Q: What does GGA-PBEsol give for the Co-Ru compound Co₃Ru [P-6m2]?
A: The 300 K current-weighted mean free path of conduction electrons is 5.1 nm and the magnitude of the current spin polarization is 0.0 %.

Task: estimate the GGA-PBEsol result for the Gd-Sn compound GdSn₂ [Cmcm].
Answer: 300 K current-weighted mean free path of conduction electrons 7.4 nm and magnitude of the current spin polarization 0.0 %